formula; case; theory; remark; shortest B–Si interatomic distance involving the solute [Å]; shortest B–Ti interatomic distance involving the solute [Å]; Q_Bader(B solute) [e]; Voronoi volume of the B solute [Å3]
Si→B substitution at the coincident-site-lattice interface of C54 TiSi2(001) and TiN(111) with N termination; minimum-energy site, area per solute 1.38 nm², surface cells matched 7:19, θ = 4.2°, ε(TiN) = -3.1% and -3.6%, a < b < c convention; r2SCAN; an idealized interface, with no sites tried inside the TiN; 1.97; 2.41; -2.26; 11.6